Simulation summary

At the HISS level, the (100) surface of Pu2Ni2Sn (P4/mbm) (7.0 Å film) (remark: not the ground state) shows a work function of 3.03 eV.

At the PBEsol level, a Pd3PtGe2(001) slab (No. 15) (slab thickness = 5.7 Å) (remark: doubtful: this method may have relaxed the cell to another structure than the given one) shows a work function of 4.75 eV.

According to MS0, the (0001) surface of MoGe2 (P6222) (13.5 Å film) has a work function of 4.27 eV.

According to r2SCAN+SOC, a LuRhSn(10-10) slab (No. 189) (slab thickness = 19.5 Å) has a work function of 3.87 eV.

At the r2SCAN level, a Mg2Pd3Sb(10-10) slab (No. 164) (slab thickness = 7.8 Å) shows a work function of 4.26 eV.

According to HSE06, a Fe2CoNi3(100) slab (No. 65) (slab thickness = 5.2 Å) has a work function of 4.40 eV.

At the r2SCAN level, a film, in (110) orientation, of AuCu2Zn (film thickness ca. 9 Å, Miller indices {101} in the underlying tetragonal lattice, Cd substitution at the outermost Au positions) (remark: doubtful) shows a work function of 4.53 eV.

According to HSE06, the (110) surface of MgZrPdZn (F-43m) (13.7 Å film) has a work function of 3.89 eV.

At the r2SCAN level, the (110) surface of MnCo3Al4 (P4/mmm) (4.0 Å film) (remark: doubtful) shows a work function of 4.57 eV.

At the LDA level, a 2D form of Ti2Sn3Se10 (No. 12) (thickness 1 layer) shows a work function of 6.09 eV.

At the rMS-RPBEl level, a Ge2C(110) slab (No. 141) (slab thickness = 11.0 Å) shows a work function of 4.96 eV.

At the PBEsol level, the (110) surface of Hf2Zr3C2N3 (I4/mmm) (6.9 Å film) shows a work function of 2.80 eV.

At the PBEsol level, a V2GaC(11-20) slab (No. 166) (slab thickness = 7.3 Å) shows a work function of 3.86 eV.

At the HSE06 level, the (10-11) surface of Mg2Rh3Ge2 (R-3m) (3.6 Å film) shows a work function of 3.71 eV.

At the r2SCAN level, a PdAg3(10-11) slab (No. 194) (slab thickness = 10.1 Å) shows a work function of 4.39 eV.

At the HSEsol level, a film, in (100) orientation, of CaSn4Se6 (thickness ≈ 9 Å, indices referred to the ordered cell, Te substituted for the outermost Se) shows a work function of 5.06 eV.

According to r2SCAN, the (010) surface of Y4RhNi (C2/c) (13.1 Å film) has a work function of 2.93 eV.

According to r2SCAN, a Sc2Fe2CSn2(010) slab (No. 12) (slab thickness = 8.4 Å) has a work function of 3.83 eV.

At the r2SCAN level, the (110) surface of Hf5MnFe4 (P4/mmm) (8.8 Å film) shows a work function of 4.47 eV.

At the HISS level, the (11-20) surface of TaWCN (P-6m2) (4.4 Å film) shows a work function of 4.45 eV.

At the BLYP level, the (10-10) surface of La6RhSn2 (P-62m) (14.7 Å film) shows a work function of 1.37 eV.

At the PBEsol level, a LaNb2Al4(100) slab (No. 139) (slab thickness = 10.5 Å) shows a work function of 4.22 eV.

According to PBEsol, a film, in (100) orientation, of Cr5Mn (slab thickness ca. 13 Å, Miller indices {100} in the underlying cubic lattice, Mo substitution at the outermost Cr positions) has a work function of 4.69 eV.

At the r2SCAN level, a LiZrRhPb(110) slab (No. 216) (slab thickness = 13.7 Å) shows a work function of 3.14 eV.